## wurtzite AlN (#186), Cr_Al defect, charge +1, spin 1, about C3v symmetry, nucleus: N with 1 Cr at 1.89 Å and 3 Al at 1.93 Å, 1.89 Å from the atom with the most spin
HSE06 hybrid DFT results
isotropic hyperfine parameter A_iso of ¹⁴N: -3.80 MHz
¹⁴N dipolar HFCC A_dip (A∥ = A_iso + 2A_dip): -1.20 MHz
quadrupolar coupling constant CQ for nitrogen-14: 0.86 MHz
EFG asymmetry (Vxx − Vyy)/Vzz: 0.00
net spin within the atom's Voronoi cell: -0.006 electrons
Ns↑ − Ns↓ in the atom's PAW sphere: -0.003 electrons

## Cu (#225), random substitution of copper by tungsten, 12.0 per 100 lattice sites
DFT (PBEsol) results
d_min(W–W): 2.42 Å
minimum interatomic distance r_min for W-Cu pairs: 2.51 Å
d_min(Cu–Cu): 2.41 Å

## zinc-blende BAs, Ge_B defect, net spin 0 μB at charge +1 and 1 μB at charge 0
DD-r²SCAN results
total mass-weighted distortion ΔQ (+1/0): 0.39 amu^½ Å
largest single-atom relaxation between charge states +1 and 0: 0.02 Å

## H_i defect in amorphous Sn-Zn oxide, cation ratio Sn:Zn = 1:2, mean over samples
HSE06 (relaxed in HSE06) results
remark: a learned potential made the glass; not checked against measurements; the RPA puts such levels lower in energy
conduction band minimum minus the (+1/-1) transition level from the lowest formation energy over sites in each charge state (only the hydride included for -1): -0.75 eV

## F loss from adsorbed IrF6 to give IrF5* and F* on the Al/Ir termination of IrAl(110) after preadsorption of 2.9 CH3CH(CH2)CH3/nm², 1.02 nm² cell
r²SCAN+rVV10//rev-vdW-DF2 results
remark: the same calculation in rev-vdW-DF2 missed its lab check on clean surfaces' barriers; any barrier to entering the layer is left out
apparent activation barrier, referenced to the gas-phase reactant: -5.62 eV

## SiH3CH3 on Ru/Si-terminated RuSi(110) (CsCl type) with 7.2 Cl/nm² precoverage, 0.97 nm² cell
RPBE//rev-vdW-DF2 results
remark: the same calculation in rev-vdW-DF2 missed its lab check on clean surfaces; the layer rearranges into a higher form than its reference, and a lower one may exist; it may split as it lands
shift in adsorption energy vs. the clean surface (positive if weaker): 1.15 eV

## H-Ge(100) surface (2×1, 1 H on each dimer atom), etch step (*Ge)2GeI2 → the surface without it + GeI2(g) (GeI2 leaving; once the site has reacted with 1 HI), 1.28 nm² cell
r²SCAN+rVV10 results
remark: the saddle may be that of another motion; so low a frequency is only rough
lower bound on the wavenumber of the unstable (imaginary) mode at the TS: 28 1/cm

## hydroxylated (001) surface of monoclinic ZrO2 with 7.5 bridging OH groups per nm², gain peak (mostly the antisymmetric deformation of CH3 bonded to Si) in the infrared difference spectrum (after less before, reacting groups only, field normal to the surface, 20 cm-1 line width) of the step O-H* + SiMe3(NMe2) → O-SiMe3* + HNMe2, 1.1 nm² cell
r²SCAN+rVV10 results
remark: not checked against measurements; the product may have lower forms
IR band strength gained per cell, quoted for a single line with the same peak height: 6.2 km/mol

## hydroxylated (-111)-oriented monoclinic HfO2 surface with 2.3 × 10¹⁴ terminal and 2.3 × 10¹⁴ bridging OH per cm², band of the bend of OH bonded to Hf (one mode per cell) at the reacting site before the step O-H* + ZrCl4 → O-ZrCl3* + HCl, 1.3 nm² cell
r²SCAN+rVV10 results
portion of the band attributable to the stated motion: 80 %

## amorphous indium gallium zinc oxide with an atomic ratio of In:Ga:Zn = 3:1:1, O atom (bonded to 3 In and 1 Ga; 2.71 Å from the defect) at an O vacancy with one H 2.7 Å away (charge -1; as H on metal; the missing O was bonded to 4 In; the metals nearest to the vacant site are In at 1.9 Å, In at 2.3 Å, In at 2.6 Å, In at 2.7 Å and In at 2.8 Å)
r2SCAN meta-GGA results
remark: such values missed their lab check; a learned potential made the glass; it may ionize in a larger cell; metals trap two of the electrons, and in HSE06 such forms are almost never as stable as charge +1
¹⁷O quadrupolar coupling constant C_Q: -2.95 MHz
electric-field-gradient (EFG) asymmetry η: 0.62

## Pt(001)/PbTiO3(001)/SrRuO3(001) capacitor, listed top to bottom, with SrO-ended SrRuO3 and tetragonal P4mm PbTiO3, in short circuit, 17 cation planes thick, ending in TiO2, cubic perovskite SrRuO3 and fcc Pt strained to fit the film, abrupt single-domain model, polarized away from the top interface, reached by spontaneous reversal from the opposite polarity
spin-polarized r²SCAN+rVV10 on geometries relaxed without spin results
remark: the same calculation in HSE06 missed its lab check; carriers spilled into the film in r2SCAN+rVV10, so barriers and fields reflect a pinned band edge, not the interface
electron SBH at the interface on the tail side of the polarization vector: 0.74 eV
n-type SBH (polarization into the interface): -0.32 eV
hole Schottky barrier height with polarization pointing away from the interface: 1.25 eV
p-type SBH (polarization into the interface): 2.31 eV

## cubic Y2O3 (Ia-3), Ge on Y's site next to interstitial O, charge +2, spin 1/2, on the Y site with 6 O at a mean 2.28 Å, about C1 symmetry, nucleus: O with 4 Y at 2.23 to 2.34 Å, 2.73 Å from the atom with the most spin
HSE06 hybrid DFT results
Fermi contact hyperfine coupling a_iso of ¹⁷O: -10.9 MHz
¹⁷O anisotropic hfi parameter (A∥ − a)/2: -10.6 MHz
¹⁷O nuclear quadrupole coupling e²Qq/h: 0.81 MHz
EFG asymmetry (Vxx − Vyy)/Vzz: 0.42
net spin within the atom's Voronoi cell: 0.059 electrons
Ns↑ − Ns↓ in the atom's PAW sphere: 0.002 electrons

## glassy InGaZnO4, H atom (neighbours Ga at 1.62 Å (which has 5 O), In at 1.81 Å (4 O); nearest O at 2.25 and 2.32 Å) at an O vacancy with one H 3.5 Å away (charge -1; as H on metal; the missing O was bonded to 3 In and 1 Ga; the metals nearest to the vacant site are In at 1.6 Å, In at 1.8 Å, In at 2.2 Å, Zn at 3.5 Å and Ga at 3.6 Å)
HSE06 on r²SCAN geometries results
remark: such values missed their lab check, which had only other elements; a learned potential made the glass; metals trap two of the electrons, and in HSE06 such forms are almost never as stable as charge +1
quadrupolar coupling C_Q(²H): 0.105 MHz
electric-field-gradient (EFG) asymmetry η: 0.14

## Pd_Ti in Al3Ti(110) (Al-terminated, site depth 1.3 Å)
RPBE on rescaled rev-vdW-DF2 geometries results
remark: the same calculation in rev-vdW-DF2 missed its lab check on pure metals
E_f(Pd_Ti) with respect to solid Pd and Ti: 0.12 eV
ΔE_seg (this site minus the equivalent site at 4.0 Å depth): 0.24 eV

## zinc-blende GaAs, Te_As-V_As complex, in the lowest form on its migration path
DFT (PBEsol) results
remark: a rival form or path lies close; the same calculation in r2SCAN missed its lab check
relaxation volume (charge state -2, electron reservoir at the VBM): -4.8 Å³
defect relaxation volume in charge state -2 at EF = E_CBM: -39.0 Å³

## Mo2C (#60), N bound to the C vacancy, N next to 6 Mo, including the vacancy's formation, N taken from N2 gas, removed C referred to the pure element
r²SCAN+rVV10 on rescaled r²SCAN geometries results
remark: not checked against measurements
energy of solution ΔE_sol (ZPE not included): -0.54 eV
heat of solution with the ZPE correction calculated in r2SCAN: -0.52 eV

## a single Cl adatom on bare GaN(10-10)
r²SCAN+rVV10 results
remark: this method missed its lab check on barriers
Ed (hopping, second easiest direction): 1.607 eV

## one adsorbed Os atom at an A-type step (square, {100}-like step face) on Os(0001)
r²SCAN+rVV10 results
remark: this method missed its lab check on barriers
activation energy for hopping down over the step edge, starting at the upper edge: 1.067 eV
Ehrlich–Schwoebel barrier for hopping (step-descent saddle energy minus terrace saddle energy): -0.061 eV

## gallium zinc oxide (amorphous, 1 Ga per 2 Zn), O atom (bonded to 1 Ga and 2 Zn; 3.93 Å from the defect) at interstitial H (charge +1; as a hydroxyl; nearest metals Ga at 2.4 Å, Zn at 2.5 Å, Zn at 2.5 Å, Zn at 2.7 Å and Zn at 2.7 Å)
r2SCAN meta-GGA results
remark: not checked against measurements; a learned potential made the glass; includes a lasting rearrangement of the glass; without the cell's charged background, about 0.2 eV higher per unit of positive charge; with the core hole its sign may differ
O 1s binding energy shift without final-state effects, relative to the O average in the defect-free film: -0.08 eV
initial-state chemical shift of the O 1s XPS binding energy from the same atom's defect-free value: -0.04 eV

## reaction Cu(hfac)(cod)* → Cu(CF3C(O)CC(CF3)O)(cod)* + H* on Al/Cu-terminated θ-CuAl2(101), cod: 1,5-cyclooctadiene, hfac: hexafluoroacetylacetonate
harmonic transition-state theory on r²SCAN+rVV10//rev-vdW-DF2 results
remark: the same calculation in rev-vdW-DF2 missed its lab check on barriers; the surface itself rearranges; the barrier may be too low, as DFT didn't follow the whole path; a much lower path may exist; it probably has a faster way to split
decadic logarithm of the forward rate coefficient in s⁻¹ at 200 °C: -7.9
decadic logarithm of the forward rate coefficient in s⁻¹ at 300 °C: -4.0
decadic logarithm of the forward rate coefficient in s⁻¹ at 400 °C: -1.3
base-10 logarithm of the per-site reverse rate constant in s⁻¹ at 300 °C and unit coverages: 1.7
log10 of the reaction probability per gas-surface collision at 300 °C: 0.0

## amorphous indium gallium zinc oxide with an atomic ratio of In:Ga:Zn = 2:1:2, Zn atom (bonded to 4 O; 3.78 Å from the defect) at interstitial H (charge -1; as H on metal; nearest metals Zn at 1.6 Å, Ga at 2.9 Å, In at 3.0 Å, Zn at 3.0 Å and In at 3.5 Å)
r2SCAN meta-GGA results
remark: such values missed their lab check; a learned potential made the glass; usually not the lowest form at this charge
C_Q(⁶⁷Zn): -20.4 MHz
electric-field-gradient (EFG) asymmetry η: 0.29

## Rh(acac)(CO)2 adsorbed on Rh(100), acac: acetylacetonate
rev-vdW-DF2 results
remark: this method missed its lab check on binding energies
G_ads (harmonic), 10 Pa, 200 °C: -2.58 eV
G_ads (harmonic), 10 Pa, 300 °C: -2.25 eV
G_ads (harmonic), 10 Pa, 400 °C: -1.93 eV

## gallium zinc oxide (amorphous, 5 Ga per 1 Zn), O atom (neighbours Ga at 1.84 Å (which has 4 O), Ga at 1.91 Å (5 O), Ga at 2.03 Å (5 O)), defect-free, quenched sample 4, 1 eV broadening, energy scale calibrated to ZnO's measured peak
r²SCAN with a full core hole results
remark: such values missed their lab check; a learned potential made the glass
O K-edge absorption onset at a cross section of 0.25 Mb: 532.57 eV
spectral centroid Ec of the oxygen K-edge absorption in the range 528 to 548 eV: 538.79 eV
E_peak (O K-edge XAS, peak 1 of 2): 534.9 eV
position of the 2nd of 2 oxygen K-edge absorption peaks: 541.3 eV

## diffusion of the interstitial F in bulk L12 Al3Sc
DFT (PBEsol) results
remark: not checked against measurements
Em: 0.50 eV

## indium gallium oxide (amorphous, 1 In per 1 Ga), In atom (bonded to 5 O and 1 H; to 5 O without the defect; 1.91 Å from the defect) at interstitial H (charge -1; as H on metal; nearest metals Ga at 1.7 Å, In at 1.9 Å, Ga at 2.9 Å, Ga at 3.0 Å and In at 3.5 Å)
r2SCAN meta-GGA results
remark: not checked against measurements; a learned potential made the glass; usually not the lowest form at this charge; without the cell's charged background, about 0.2 eV higher per unit of positive charge; with the core hole its sign may differ
In 1s binding energy shift without final-state effects, relative to the In average in the defect-free film: 0.20 eV
initial-state chemical shift of the In 1s XPS binding energy from the same atom's defect-free value: -0.22 eV

## zinc-blende GaP (#216), Ru interstitial migration, path: the lowest for long-range travel, charge 0
r2SCAN meta-GGA results
remark: not checked against measurements
migration barrier at a hydrostatic volumetric strain of -1.5%: 0.913 eV
migration barrier at a hydrostatic volumetric strain of +1.5%: 0.777 eV
migration energy at -2% biaxial strain in the (001) plane for the most favorable orientation: 0.938 eV
migration energy at +2% biaxial strain in the (001) plane for the most favorable orientation: 0.730 eV
activation energy for migration in the most favorable orientation, uniaxially stressed along [110] to -1% strain: 0.852 eV
activation energy for migration in the most favorable orientation, uniaxially stressed along [110] to +1% strain: 0.798 eV

## reaction of CrO2Cl2 with SiH2Cl2 to form CrO2(SiHCl2)Cl and HCl in the gas phase
r²SCAN-D4//ωB97X-D3(BJ) results
remark: not checked against measurements; a species has a lower, rearranged form
enthalpy of reaction at 298 K: 69.9 kJ mol⁻¹

## reaction MoH(Cp)* → MoH* + (Cp)* on Mo/Si-terminated tetragonal MoSi2(110)
optB88-vdW//rev-vdW-DF2 results
remark: the same calculation in rev-vdW-DF2 missed its lab check; the saddle has no imaginary mode on a rigid slab
forward barrier Ea,fwd, referenced to the adsorbed reactant: 2.64 eV

## amorphous In-Ga-Zn oxide (In:Ga:Zn = 3:2:1), O atom (bonded to 2 In and 1 Ga; 1.95 Å from the defect) at interstitial H (charge -1; as a hydroxyl; nearest metals Ga at 2.4 Å, In at 2.8 Å, In at 3.0 Å, In at 3.2 Å and Ga at 3.2 Å)
LAK on r²SCAN geometries results
remark: such values missed their lab check; a learned potential made the glass; it may ionize in a larger cell; metals trap two of the electrons, and in HSE06 such forms are almost never as stable as charge +1; includes a lasting rearrangement of the glass
¹⁷O quadrupolar coupling constant C_Q: 3.50 MHz

## gaseous MoH2Cp(OH)(CO)2
ωB97X-D3(BJ) results
μ: 3.41 D

## gallium zinc oxide (amorphous, 2 Ga per 1 Zn), O atom (bonded to 1 Ga and 2 Zn; 2.58 Å from the defect) at interstitial H (charge -1; as H on metal; nearest metals Ga at 1.6 Å, Ga at 2.7 Å, Zn at 3.0 Å, Zn at 3.0 Å and Ga at 3.1 Å)
HSE06 on r²SCAN geometries results
remark: such values missed their lab check; a learned potential made the glass; usually not the lowest form at this charge
¹⁷O quadrupolar coupling constant C_Q: 5.22 MHz

## gaseous GeMe3(SiCl3), name: trimethyl(trichlorosilyl)germane
binary-encounter-Bethe (BEB) theory on G0W0 levels//ωB97X-D3(BJ) results
remark: not checked against measurements
peak position of the electron-impact ionization cross section: 67 eV